Calculated properties

InTe, ultrathin sheet | WC | calculated min. direct gap 1.677 eV
1T-HfS2 (P-3m1), -1.5% biaxial strain in the (0001) plane, other dimensions held | PBE0 | calculated min. direct gap 3.289 eV
ZnSnBr₆, ultrathin sheet, biaxially strained in plane by +2% | HSE06 hybrid DFT | calculated min. direct gap 3.225 eV
orthorhombic LiGaSSe (I2₁2₁2₁, orthorhombic) | HSE06 hybrid DFT | calculated min. direct gap 3.443 eV
tetragonal BaCaTi₂O₆ (P4/mmm, tetragonal), lattice parameters set to BaSrTi₂O₆ values | GGA-PBE | calculated min. direct gap 1.979 eV
tetragonal Ba₂SrPbHf₄O₁₂ (I4/mmm, tetragonal), -2.4% uniaxial deformation along [100], cell otherwise fixed | HSE06@PBE | calculated min. direct gap 5.500 eV
cubic Ba₂ZrTiO₆ (Fm3̄m, cubic), initially in the Fm-3m phase | AM05 | calculated min. direct gap 2.308 eV
14H-SiC (P3m1), +1.6% uniaxial strain along [1-100] | HSE06@PBE | calculated min. direct gap 3.891 eV [lab value: unstrained SiC (cubic, F-43m): smallest direct gap = 6.0 eV (300 K)]
cubic Ca₃SbN (Pm3̄m, cubic), uniaxial strain ε = -1% along [110] | HSE06@PBE | calculated min. direct gap 1.278 eV
orthorhombic SnO (Pmn2₁, orthorhombic), sheared by +0.75% between the [001] and [100] axes | HSE06@PBE | calculated min. direct gap 2.555 eV [lab value: unstrained SnO (P4/nmm): smallest direct gap = 2.27 eV]
Zn2BiNbN4 (Pm), +1.5% biaxial strain in the (010) plane, other dimensions held | GGA-PBEsol | calculated min. direct gap 1.125 eV
monoclinic Zr₃S₂Se₄ (C2/m, monoclinic) | HSE06 hybrid DFT | calculated min. direct gap 1.719 eV
lithium formate monohydrate (LiCH₃O₃), external pressure of 4 GPa | HSE06@PBE | calculated min. direct gap 7.144 eV
trigonal Ga₄TeSeS₂ (P3m1, trigonal), (0001)-plane biaxial strain: +1.6% | HSE06@PBE | calculated min. direct gap 0.862 eV
rhombohedral WSTe (R3m, rhombohedral) | GW (G₀W₀@PBEsol) | calculated min. direct gap 1.788 eV
tetragonal ZnPbO₂ (P4mm, tetragonal), uniaxial strain ε = -3% along [100] | GLLB-SC | calculated min. direct gap 3.637 eV